Calculated properties

HfO$_{2}$:Be (Pca2₁, 3.12% cation-site substitution, 1.56% of O sites vacant for charge balance), (001) film, -2% biaxial strain, Hf$_{31}$BeO$_{63}$ SQS cell, single domain, axis 1 = long axis, axis 3 ∥ P (fluorite reference) / r2SCAN (remark: not checked against measurements) / piezoelectric stress constant e33 -0.94 C m⁻² / piezoelectric stress constant e31 -0.99 C m⁻² / piezoelectric stress constant e32 -1.49 C m⁻² / piezoelectric stress constant e15 0.01 C m⁻² / piezoelectric stress constant e24 0.73 C m⁻²
oxygen-deficient ferroelectric o-phase HfO$_{2}$ (Pca2_1), uncompensated, O-site vacancy fraction 6.25%, zero stress, Hf$_{32}$O$_{60}$ supercell, single domain, axis 1 ∥ long axis, axis 3 ∥ P (fluorite reference) / r2SCAN (remark: not checked against measurements) / piezoelectric stress constant e33 -1.77 C m⁻² / piezoelectric stress constant e31 -1.49 C m⁻² / piezoelectric stress constant e32 -1.41 C m⁻² / piezoelectric stress constant e15 -0.17 C m⁻² / piezoelectric stress constant e24 0.68 C m⁻²
polar orthorhombic Hf$_{0.5}$Zr$_{0.5}$O$_{2}$ (space group Pca2₁), (101) film, +3% biaxial strain, Hf$_{16}$Zr$_{16}$O$_{64}$ SQS cell, single domain, axis 1 = long axis, axis 3 ∥ P (fluorite reference) / LDA (remark: not checked against measurements; functionals disagree widely) / piezoelectric stress constant e33 -1.86 C m⁻²
Lu- and Nb-codoped o-ZrO$_{2}$ (Pca2₁), Lu at 3.12% and Nb at 3.12% of the cation sublattice, 0 GPa, Zr$_{30}$LuNbO$_{64}$ quasirandom supercell, single configuration, single domain, 1-axis on the long axis, 3-axis on the polarization vector as defined from cubic fluorite / r2SCAN (remark: not checked against measurements) / piezoelectric stress constant e33 -1.51 C m⁻² / piezoelectric stress constant e31 -2.12 C m⁻² / piezoelectric stress constant e32 -1.94 C m⁻² / piezoelectric stress constant e15 -0.33 C m⁻² / piezoelectric stress constant e24 0.76 C m⁻²
polar orthorhombic (Pca21) ZrO2 with uncompensated vacancies on 1.56% of the O sites, stress-free, Zr32O63 cell, single domain, axis 1 the long one and 3 along the polarization as counted from fluorite / r2SCAN+rVV10 (remark: not checked against measurements) / piezoelectric stress constant e33 -1.85 C m⁻² / piezoelectric stress constant e31 -1.58 C m⁻² / piezoelectric stress constant e32 -1.89 C m⁻² / piezoelectric stress constant e15 -0.24 C m⁻² / piezoelectric stress constant e24 0.72 C m⁻²
Hf$_{0.5}$Zr$_{0.5}$O$_{2}$:Sr (Pca2₁, 6.25% cation-site substitution, 3.12% of O sites vacant for charge balance), (001) film, 0% biaxial strain, Hf$_{15}$Zr$_{15}$Sr$_{2}$O$_{62}$ SQS cell, single domain, axis 1 = long axis, axis 3 ∥ P (fluorite reference) / PBEsol (remark: not checked against measurements) / piezoelectric stress constant e33 -1.35 C m⁻² / piezoelectric stress constant e31 -1.15 C m⁻² / piezoelectric stress constant e32 -1.72 C m⁻² / piezoelectric stress constant e15 -0.27 C m⁻² / piezoelectric stress constant e24 0.57 C m⁻²
wurtzite AlN co-doped with Mg (25% of cation sites) and Ta (12.5% of cation sites), (0001) monodomain film, in-plane biaxial strain -3%, a single quasi-random Al$_{30}$Mg$_{12}$Ta$_{6}$N$_{48}$ configuration / r2SCAN (remark: not checked against measurements) / piezoelectric stress constant e33 1.18 C m⁻² / piezoelectric stress constant e31 -0.69 C m⁻² / piezoelectric stress constant e15 -0.50 C m⁻² / e31,f -1.11 C m⁻²
ZrO$_{2}$:Cd (Pca2₁, 3.12% cation-site substitution, 1.56% of O sites vacant for charge balance), 0 GPa, Zr$_{31}$CdO$_{63}$ quasirandom supercell, single configuration, single domain, 1-axis on the long axis, 3-axis on the polarization vector as defined from cubic fluorite / LDA (remark: not checked against measurements) / piezoelectric stress constant e33 -1.59 C m⁻² / piezoelectric stress constant e31 -0.94 C m⁻² / piezoelectric stress constant e32 -1.68 C m⁻² / piezoelectric stress constant e15 -0.11 C m⁻² / piezoelectric stress constant e24 0.73 C m⁻²
wurtzite AlN co-doped with Zn (25% of cation sites) and V (12.5% of cation sites), σ = 0, monodomain, single SQS configuration, Al$_{30}$Zn$_{12}$V$_{6}$N$_{48}$ / HSE06 (remark: not checked against measurements) / piezoelectric stress constant e33 1.27 C m⁻² / piezoelectric stress constant e31 -0.39 C m⁻² / piezoelectric stress constant e15 -0.16 C m⁻² / e31,f -0.85 C m⁻²
wurtzite AlN alloyed with Si at 8.33% of the metal sites and C at 8.33% of the non-metal sites, σ = 0, monodomain, single SQS configuration, Al$_{44}$Si$_{4}$C$_{4}$N$_{44}$ / r2SCAN (remark: not checked against measurements) / piezoelectric stress constant e33 1.49 C m⁻² / piezoelectric stress constant e31 -0.57 C m⁻² / piezoelectric stress constant e15 -0.28 C m⁻² / e31,f -0.97 C m⁻²
wurtzite AlN co-doped with Mg (8.33% of cation sites) and Si (8.33% of cation sites), (0001) monodomain film, in-plane biaxial strain +3%, a single quasi-random Al$_{40}$Mg$_{4}$Si$_{4}$N$_{48}$ configuration / PBEsol (remark: not checked against measurements) / piezoelectric stress constant e33 2.28 C m⁻² / piezoelectric stress constant e31 -0.47 C m⁻² / piezoelectric stress constant e15 -0.14 C m⁻² / e31,f -1.43 C m⁻²
layer-ordered wurtzite GaN with Sc on 41.7% of cation sites, all in every second (0001) cation layer, Ga$_{28}$Sc$_{20}$N$_{48}$ supercell, zero stress, monodomain / r2SCAN+rVV10 (remark: not checked against measurements) / piezoelectric stress constant e33 1.46 C m⁻² / piezoelectric stress constant e31 -0.41 C m⁻² / piezoelectric stress constant e15 -0.31 C m⁻² / e31,f -1.18 C m⁻²